Simulation summary

crystal & symmetry & case & functional & result \\
\hline
SrTa2O6 & C2/m & - & r2SCAN & Hill shear modulus 52.01 GPa; Young's modulus (Voigt–Reuss–Hill average) 133.4 GPa; polycrystalline Poisson's ratio ν (Hill average) 0.282; isotropic aggregate V_P 5.018 km/s; polycrystalline shear wave velocity 2.764 km/s; θ_D from the mean sound velocity 373.7 K \\
AgS₂ & Pa3̄ & Ag_S× defect, 24-atom cell, S-rich & LDA & E_form 2.1 eV \\